Simulation summary

Formula & Space group & System & Method & Remark & Average outward movement of the atoms coordinating the defect site [angstrom] & Largest atomic shift in the host crystal [angstrom] \\
\hline
RhCu & I41/amd & neutral Rh-on-Cu antisite, 32-atom cell & r²SCAN & - & 0.015 & 0.025 \\
Hf2Ti4In3 & #12 & point defect Hf(Ti)^{×} (next to 1 Hf, 6 In and 5 Ti), 27-atom cell & r²SCAN & - & 0.029 & 0.060 \\
FrK2NbO4 & #121 & point defect Vac(Fr)^{×}, 32-atom cell & r²SCAN & - & 0.151 & 0.259 \\
ScMnAsO & #129 & point defect Vac(O)^{×}, 32-atom cell & r²SCAN & - & 0.153 & 0.154 \\
YAgS2 & C2/m & neutral Ag vacancy, 32-atom cell & r²SCAN & - & -0.041 & 0.256 \\
ordered Ga0.8Al0.2As0.2Sb0.8 & #8 & point defect Sb(Ga)^{×} (site 2 of 4), 30-atom cell & r²SCAN & - & 0.277 & 0.461 \\
Li4Sr3Ge2N6 & C2/m & neutral Ge vacancy, 45-atom cell & r²SCAN & - & 0.198 & 0.267 \\
LaLuO3 & P63/mmc & neutral Lu vacancy, 30-atom cell & r²SCAN & - & 0.147 & 0.234 \\
ZrNb2P & #63 & point defect Zr(Nb)^{×}, 24-atom cell & r²SCAN & - & 0.030 & 0.054 \\
Mn3FeSi4 & #146 & point defect Vac(Si)^{×} (next to 1 Fe, 6 Mn and 6 Si), 32-atom cell & r²SCAN & - & -0.025 & 0.059 \\
Mg2MnSe3 & Cm & neutral Se vacancy (next to 2 Mg and 2 Mn), 30-atom cell & r²SCAN & not the ground state & -0.329 & 0.374 \\
Sc10Ge3As3 & #189 & point defect Ge(As)^{×}, 32-atom cell & r²SCAN & - & -0.005 & 0.021 \\
K3TaNb2O9 & #6 & point defect Vac(O)^{×} (site 7 of 9), 30-atom cell & r²SCAN & - & 0.233 & 0.318 \\
Ca9Sn3O2 & #164 & point defect Vac(Ca)^{×} (14-fold site), 28-atom cell & r²SCAN & - & 0.148 & 0.386 \\
ZrVNi & #38 & point defect Va(Ni)^{×} (next to 2 Ni, 4 V and 6 Zr), 36-atom cell & r²SCAN & - & 0.002 & 0.172 \\
Sr3Ni4Ge4 & #217 & point defect Vac(Sr)^{×}, 33-atom cell & r²SCAN & - & -0.114 & 0.195 \\
Hf2Zn3Ga & #25 & point defect Vac(Hf)^{×} (next to 2 Ga, 2 Hf and 10 Zn), 36-atom cell & r²SCAN & - & -0.014 & 0.144 \\
SnPtSe4 & #164 & point defect Se(Pt)^{×}, 24-atom cell & rev-vdW-DF2 & - & 0.150 & 0.152 \\
W2MoCo3 & Pmm2 & neutral Mo-on-W antisite (next to 9 Co, 1 Mo and 2 W), 36-atom cell & r²SCAN & - & 0.000 & 0.025 \\
PdAl6Ge2 & #157 & point defect Pd(Al)^{×} (11-fold site), 27-atom cell & PBEsol & - & 0.025 & 0.341 \\
BaLaRu2Ge2 & P4mm & neutral Ge vacancy (site 1 of 2), 24-atom cell & r²SCAN & - & -0.005 & 0.207 \\
Zn2SnSiAs4 & I-42m & neutral Si vacancy, 32-atom cell & r²SCAN & - & -0.263 & 0.273 \\
La3PSe2 & #71 & point defect Vac(P)^{×}, 30-atom cell & r²SCAN & - & 0.108 & 0.131 \\
Hf4ZnInN2 & #187 & point defect In(Zn)^{×}, 32-atom cell & r²SCAN & - & 0.032 & 0.081 \\